At the PBEsol on r²SCAN+rVV10 geometries level, a vacancy of O at the 180° domain wall on (010) in polar orthorhombic (Pca21) Hf0.5Zr0.5O2 (with the tetragonal pattern reversed and the polar layers in register, which is locally Pbca, cations ordered in planes that alternate along c, charge +2, defect at (0.25, 0.25, 0.25) of the non-polar parent's cell, 4-fold O site, one defect per 53 Å² of wall, wall moving with oxygen crossing the cation plane) (remark: not checked against measurements; uncorrected for its images' field, which can attract the wall) shows a domain-wall step barrier through the defect, easier direction of 1.137 eV, a migration barrier for the domain-wall step through the defect, harder direction of 1.179 eV, an overall barrier to wall passage through the defect, lower-barrier direction of 1.176 eV and an overall activation energy for the domain wall to cross the defect, harder direction of 1.241 eV.